Simulation summary

BaCaSn (Pnma) was studied in r2SCAN+rVV10, where its bulk modulus equals 31 GPa.